First-principles data

At the HSE level, Cs3RbPb4Br12 (Im-3m) shows a harmonic average of the effective mass of holes over crystal directions of 0.173 m₀.
According to PET-OMat-S (machine-learned potential), the tetragonal Cu4NiPt4 (001) surface (I4/mmm) (film thickness 7.3 Å) has a surface energy of 1.80 J/m².
According to GGA-PBEsol, the monoclinic Pd7Fe5 (100) surface (C2/m) (film thickness 13.2 Å) has a work function of 4.52 eV.
According to HISS, a neutral Te vacancy in a sheet of ZrTeS4 (periodic cell with 36 atoms) has a conduction band minimum below the vacuum level of 6.77 eV.
According to HSE, Ni substituting for Pd in CaPdPtGe2 (I-4m2) (1 in 5) has a substitution energy of 0.63 eV.
According to GGA-PBEsol, a neutral Ti vacancy (next to 4 C and 2 N) in tetragonal Ti5CN4 (I4/mmm) (periodic cell with 50 atoms) has a N(E) within ~0.4 eV of EF of 0.349 states/eV per atom.
At the r²SCAN level, a neutral Se vacancy (next to 3 Cu and 1 Mn) in tetragonal WMnCu6Se8 (P-4m2) (periodic cell with 32 atoms) shows a net spin magnetization integrated over the cell of 8 Bohr magnetons and a largest local spin magnetic moment μ_spin of 4.167 Bohr magnetons.
At the HSE level, the monoclinic Ti8C3N2 (110) surface (C2/m) (film thickness 15.4 Å) shows a theoretical energy band gap of 0.00 eV.
At the GGA-PBEsol level, orthorhombic Rh7Si (Pmm2) shows a N(E) within ~0.4 eV of EF of 1.255 states/eV per atom.
At the SevenNet-0 (machine-learned potential) level, tetragonal Al3RhRu3Ti (P4mm) shows a heat of formation of -0.84 eV/atom.
According to r2SCAN+rVV10, tetragonal CoHfSi (P4/nmm) has a N(E) within ~0.2 eV of EF of 0.641 states/eV per atom.
At the rev-vdW-DF2 level, a neutral Se vacancy (site 5 of 8) in monoclinic ordered Sn0.125Ge0.875Se (Pm) (32-atom host supercell, chemical potentials taken from the elemental phases) (remark: doubtful: it includes the strain energy of another functional's geometry) shows a formation energy E_f of 2.17 eV.